Simulation summary

BaSrMgIn (F-43m)
functional: PBEsol
density of states within about 0.2 eV of the Fermi energy: 0.859 states/eV per atom
Fermi-surface average of v_F: 3.648 10⁵ m/s
shear modulus (VRH average): 14.79 GPa
Young's modulus E in the Hill approximation: 36.86 GPa
elastic constant C11: 33.39 GPa
elastic constant C12: 19.58 GPa

L12 Pt3Sn (Pm-3m), (111) surface, 9.3 Å film
functional: mTASK
density of states within about 0.2 eV of the Fermi energy: 0.727 states/eV per atom

MgLa2Al (No. 123)
functional: LDA
density of states within about 0.2 eV of the Fermi energy: 0.948 states/eV per atom
Fermi-surface average of v_F: 2.708 10⁵ m/s

IrCo2Ag (No. 166)
functional: PBEsol
density of states within about 0.2 eV of the Fermi energy: 0.882 states/eV per atom
spin polarization P close to the Fermi level: -34.46 %
maximum local spin moment: 1.746 μB

Pt5PdCu4(101) surface (No. 123), d_slab = 10.8 Å
functional: r2SCAN
remark: doubtful
density of states within about 0.2 eV of the Fermi energy: 1.077 states/eV per atom

Ca2Cu2Sn (No. 15)
functional: OFR2
density of states within about 0.2 eV of the Fermi energy: 0.335 states/eV per atom

Zr3RhGa5(10-10) surface (No. 189), d_slab = 5.7 Å
functional: PBEsol
density of states within about 0.2 eV of the Fermi energy: 0.734 states/eV per atom

Pt2Ag3(101) surface (No. 139), d_slab = 8.3 Å
functional: HSE12
density of states within about 0.2 eV of the Fermi energy: 0.255 states/eV per atom

LaRhAsF(100) surface (No. 129), d_slab = 12.0 Å
functional: HISS
remark: doubtful: the average over energy may be far from the value at the Fermi level itself, and can even change the other way
density of states within about 0.2 eV of the Fermi energy: 0.203 states/eV per atom

AuSn3Sb(001) surface (No. 14), d_slab = 5.9 Å
functional: r2SCAN+rVV10
remark: doubtful
density of states within about 0.2 eV of the Fermi energy: 0.493 states/eV per atom

Pt2Sn5, slab cut parallel to the (10-11) plane, ≈8 Å thick, Sn → Ga substitution at the outermost Sn sites
functional: HSE06
density of states within about 0.2 eV of the Fermi energy: 0.417 states/eV per atom

NiAg2Cu4 (No. 107)
functional: PBEsol
density of states within about 0.2 eV of the Fermi energy: 0.372 states/eV per atom
shear modulus (VRH average): 39.71 GPa
Young's modulus E in the Hill approximation: 109.7 GPa
elastic constant C11: 200.7 GPa
elastic constant C12: 113.2 GPa
elastic constant C13: 149.8 GPa

LaCrOSe2(010) surface (No. 12), d_slab = 3.9 Å
functional: r2SCAN+rVV10
density of states within about 0.2 eV of the Fermi energy: 0.193 states/eV per atom
spin polarization P close to the Fermi level: 100 %
maximum local spin moment: 2.843 μB

VMo2 (No. 63)
functional: r2SCAN
density of states within about 0.2 eV of the Fermi energy: 0.511 states/eV per atom

CaRhSn2, slab cut parallel to the (001) plane, ≈15 Å thick, Sn → Ga substitution at the outermost Sn sites
functional: SCAN+rVV10
density of states within about 0.2 eV of the Fermi energy: 0.385 states/eV per atom

Cr4Ni (Fmmm)
functional: HSE06
density of states within about 0.2 eV of the Fermi energy: 0.582 states/eV per atom

Sc4ZnC2Bi (No. 187)
functional: r2SCAN+rVV10
density of states within about 0.2 eV of the Fermi energy: 0.554 states/eV per atom

LaPtAuAl2(100) surface (No. 129), d_slab = 8.7 Å
functional: PBEsol
density of states within about 0.2 eV of the Fermi energy: 0.626 states/eV per atom

MnPt2Cu6 (C2/m), (100) surface, 5.3 Å film
functional: LDA+SOC
remark: not the ground state
density of states within about 0.2 eV of the Fermi energy: 0.478 states/eV per atom
maximum local spin moment: 3.381 μB
max. abs. orbital moment on a single atom: 0.033 μB

PdCu3, (100) film, about 7 Å thick
functional: SG4
density of states within about 0.2 eV of the Fermi energy: 0.360 states/eV per atom

W4Rh5Zn(110) surface (No. 123), d_slab = 5.8 Å
functional: HSE06
density of states within about 0.2 eV of the Fermi energy: 0.619 states/eV per atom

LaZrCu (Cmcm), (001) surface, 9.9 Å film
functional: r2SCAN
density of states within about 0.2 eV of the Fermi energy: 1.030 states/eV per atom

Ti2Ru(100) surface (No. 139), d_slab = 6.1 Å
functional: r2SCAN+rVV10
density of states within about 0.2 eV of the Fermi energy: 1.152 states/eV per atom

HfIrIn(10-10) surface (No. 189), d_slab = 22.1 Å
functional: HSE06
density of states within about 0.2 eV of the Fermi energy: 0.178 states/eV per atom